Calculated properties

Be4B (P4/nmm, #129), r²SCAN geometry | LAK + Boltzmann transport with a constant mean free path (remark: the same calculation in r2SCAN missed its lab check; so anisotropic that a polycrystal's value can lie far from the mean) | 1/(e·abs(mean RH)) at 295 K 8.69 ×10²² cm⁻³ | Hall-effect mobility at 295 K per nm of carrier mean free path 0.508 cm²/Vs
Lu5Sn3 (P6_3/mcm, #193), r²SCAN geometry | LAK + Boltzmann transport with a constant mean free path (remark: the same calculation in r2SCAN missed its lab check; may not be converged) | 1/(e·abs(mean RH)) at 295 K 0.771 ×10²² cm⁻³ | Hall-effect mobility at 295 K per nm of carrier mean free path 2.15 cm²/Vs
Zr2Au (I4/mmm, #139), r²SCAN geometry | PBEsol + Boltzmann transport with a constant mean free path (remark: the same calculation in r2SCAN missed its lab check; the lattice has imaginary phonons at 295 K in one or more functionals) | 1/(e·abs(mean RH)) at 295 K 8.76 ×10²² cm⁻³ | Hall-effect mobility at 295 K per nm of carrier mean free path 0.395 cm²/Vs
LuPtSi (Pnma, #62), crystal structure from r2SCAN, cell edges b, a, c in order of increasing length | r²SCAN + Boltzmann transport with a constant mean free path (remark: this method missed its lab check; so anisotropic that a polycrystal's value can lie far from the mean) | 1/(e·abs(mean RH)) at 295 K 2.43 ×10²² cm⁻³ | Hall-effect mobility at 295 K per nm of carrier mean free path 1.52 cm²/Vs
Ir3Ge7-type Mo3Sb7, r²SCAN geometry | PBEsol + Boltzmann transport with a constant mean free path (remark: the same calculation in r2SCAN missed its lab check) | 1/(e·abs(mean RH)) at 295 K 4.49 ×10²² cm⁻³ | Hall-effect mobility at 295 K per nm of carrier mean free path 0.609 cm²/Vs
Ti3Pt5 (Ibam), r2SCAN structure, axes a < c < b | r²SCAN with spin–orbit coupling + Boltzmann transport with a constant mean free path (remark: the same calculation in r2SCAN missed its lab check) | 1/(e·abs(mean RH)) at 295 K 2.29 ×10²² cm⁻³ | Hall-effect mobility at 295 K per nm of carrier mean free path 1.11 cm²/Vs
PtSn4 (Ccce), r2SCAN structure, axes c < a < b | PBEsol + Boltzmann transport with a constant mean free path (remark: the same calculation in r2SCAN missed its lab check) | 1/(e·abs(mean RH)) at 295 K 5.43 ×10²² cm⁻³ | Hall-effect mobility at 295 K per nm of carrier mean free path 0.514 cm²/Vs
ZrOsSi (Pnma, #62), crystal structure from r2SCAN, cell edges b, a, c in order of increasing length | r²SCAN with spin–orbit coupling + Boltzmann transport with a constant mean free path (remark: the same calculation in r2SCAN missed its lab check; it has a gap, or nearly one, in some functional, so may be no metal) | 1/(e·abs(mean RH)) at 295 K 0.256 ×10²² cm⁻³ | Hall-effect mobility at 295 K per nm of carrier mean free path 1.64 cm²/Vs
TiRhSi (Pnma, #62), crystal structure from r2SCAN, cell edges b, a, c in order of increasing length | r²SCAN with spin–orbit coupling + Boltzmann transport with a constant mean free path (remark: the same calculation in r2SCAN missed its lab check) | 1/(e·abs(mean RH)) at 295 K 9.02 ×10²² cm⁻³ | Hall-effect mobility at 295 K per nm of carrier mean free path 0.436 cm²/Vs
La3Pd4Ge4 (Immm, #71), r2SCAN-optimized geometry with lattice parameters a < b < c | HSE06 + Boltzmann transport with a constant mean free path (remark: the same calculation in r2SCAN missed its lab check; so anisotropic that a polycrystal's value can lie far from the mean) | 1/(e·abs(mean RH)) at 295 K 3.24 ×10²² cm⁻³ | Hall-effect mobility at 295 K per nm of carrier mean free path 1.08 cm²/Vs
NiPdTe (Pnma, #62), r2SCAN-optimized geometry with lattice parameters b < c < a | LAK + Boltzmann transport with a constant mean free path (remark: the same calculation in r2SCAN missed its lab check) | 1/(e·abs(mean RH)) at 295 K 2.31 ×10²² cm⁻³ | Hall-effect mobility at 295 K per nm of carrier mean free path 1.62 cm²/Vs
Pd2As (P-62m, #189), r²SCAN geometry | PBEsol + Boltzmann transport with a constant mean free path (remark: the same calculation in r2SCAN missed its lab check) | 1/(e·abs(mean RH)) at 295 K 11.5 ×10²² cm⁻³ | Hall-effect mobility at 295 K per nm of carrier mean free path 0.380 cm²/Vs